Calculated properties

Calculations on ordered Sn0.25Si0.75O2 [P3] with LDA (remark: doubtful: it includes the strain energy of another functional's geometry) yield an energy of mixing from SiO2 and SnO2 in the P6322 structure of 4.955 meV/atom.